DFT results

At the BEEF-vdW level, InAl$_{3}$Sb$_{4}$ in Amm2 shows a volume per atom of 32.1 Å³/atom.

At the DFT (r2SCAN) level, Mg3Cu2In in P4/mmm (remark: doubtful: the k-mesh, or the interpolation on it, may be too coarse) shows a cell length a of 3.098 angstrom, a cell parameter along the c axis of 11.07 angstrom and a maximum distance from In to its first-shell neighbors of 3.219 angstrom.